Computed values

Q: What does r2SCAN ΔSCF on r2SCAN+rVV10 geometries give for a surface In atom (bonded to 4 O, and to Cl of the adsorbate; 0.8 Å below the adsorbate-free surface's top heavy atom) beside the adsorbed product of the step HfCl4 → HfCl3* + Cl* on (111)-oriented bixbyite In2O3 with a bare surface (adsorbate coverage of 0.56 per nm²) (remark: its lab check passed, but had no case like this; its calibration, in a metal, may not carry over; the product may have lower forms)?
A: The In 3d5/2 BE (vs. E_vac of the adsorbate-free surface, one-point calibration to experiment) is 449.74 eV.

Task: estimate the HSE06 ΔSCF on r2SCAN+rVV10 geometries result for a surface In atom (bonded to 4 O, and to Cl of the adsorbate; 1.1 Å below the adsorbate-free surface's top heavy atom) beside intact adsorbed AlCl3 on clean amorphous InGaZnO4 surface (adsorbate coverage of 0.86 per nm²) (remark: its lab check passed, but had no case like this; one small patch, and a learned potential made the glass; its calibration, in a metal, may not carry over).
Answer: In 3d5/2 BE (vs. E_vac of the adsorbate-free surface, one-point calibration to experiment) 450.61 eV

Q: What does r2SCAN ΔSCF on r2SCAN+rVV10 geometries give for InP(100)-(2×2), ending in P dimers with one H each (remark: its lab check passed, but had no case like this; its calibration, in a metal, may not carry over)?
A: The In 3d5/2 binding energy (interior line, about 6 Å deep, referenced to the vacuum level, calibrated to one measured line) is 448.95 eV.

Q: What does r2SCAN ΔSCF on r2SCAN+rVV10 geometries give for an In atom (bonded to 3 C, and to O of the surface) of intact adsorbed InEt3 on α-cristobalite SiO2(101) with 4.9 single silanols per nm² (coverage 0.61 per nm²) (remark: its lab check passed, but had no case like this; its calibration, in a metal, may not carry over)?
A: The In 3d5/2 BE (vs. E_vac of the adsorbate-free surface, one-point calibration to experiment) is 449.09 eV.